Calculated properties

| Compound | Space group | Case | Theory | Remark | Result |
|---|---|---|---|---|---|
| 2H-ScCuO2 | P63/mmc, no. 194 | W substitutional on Sc (WSc), 12.5% W | r²SCAN | - | lattice constant a 3.220 Å; lattice constant c 11.43 Å; mean distance from the doped site to its 6 nearest neighbours 2.133 Å; change in volume per atom -0.012 % |
| L10 VRh | - | Co substitutional on vanadium (Co_V), 1 in 16 | r²SCAN | - | lattice constant a 2.714 Å; lattice constant c 3.624 Å; mean distance from the doped site to its 12 nearest neighbours 2.623 Å; change in volume per atom -0.362 % |
| RaCuB2O5 | C2, no. 5 | Al substitutional on Cu (AlCu), 20% Al | DD-r²SCANH | doubtful: the cell's symmetry or starting geometry may have kept it from a lower structure | theoretical widest gap near the Fermi level 3.071 eV |
| TiPd14Sn | P4/mmm | neutral Ti-on-Pd antisite (site 3 of 5), 32-atom cell | HSE | - | density of states within about 0.4 eV of the Fermi level 0.503 states/eV per atom |
| Sc2TiRh5B2 | P4/mbm, no. 127 | La substitutional on Sc (LaSc), 1 in 8 | MACE-MPA-0 (machine-learned potential) | - | substitution energy 1.58 eV |
| InNiGe | F-43m | - | PET-OMat-S (machine-learned potential) | - | energy of formation -0.12 eV/atom |
| BaSrNi4Zn6 | Amm2, no. 38 | - | vdW-DF2 | - | density of states within about 0.4 eV of the Fermi level 0.550 states/eV per atom |
| Hf3NbCN2 | I4mm, no. 107 | - | GGA-PBEsol | - | lowest optical phonon at the zone centre (negative if imaginary) 132.0 cm⁻¹ |
| Ga3Al2P4Sb | Imm2, no. 44 | - | PET-OMat-S (machine-learned potential) | - | lowest optical phonon at the zone centre (negative if imaginary) 55.22 cm⁻¹ |
| MgPbSn4Se6 | P2/m, no. 10 | neutral Se monovacancy (VSe) (site 2 of 4), 24-atom cell | r²SCANh | - | theoretical widest gap near the Fermi level 0.650 eV; theoretical gap between filled and empty levels 0.650 eV |
| Nb6RhAu | Pm-3, no. 200 | neutral Au monovacancy (VAu), 32-atom cell, from the pure elements | r²SCAN | - | defect formation energy 3.68 eV |
| Sr2Pd4ZnSi3 | P-4m2 | Bi substituting for Si (4-fold site), 1 in 12 | r²SCAN+rVV10 | - | substitution energy 0.25 eV |
| CdZn3S3Se | P3m1, no. 156 | Hg substitutional on Cd (HgCd) (next to 4 S), 1 in 8 | r²SCAN | - | substitution energy 1.21 eV |
| CaSn2Te3 | P-3m1 | (11-20) surface, 11.1 Å film | HISS | - | theoretical smallest direct gap 0.846 eV |
| Cu11Al | P-62m, no. 189 | (10-10) slab, 3.8 Å film | r²SCAN+D3(BJ) | - | density of states within about 0.2 eV of the Fermi level 0.334 states/eV per atom |
| Sc2InAlN4 | P4/mmm, no. 123 | (110) slab, 8.9 Å film | MACE-MPA-0+D3(BJ) (machine-learned potential) | - | surface energy 1.36 J/m2 |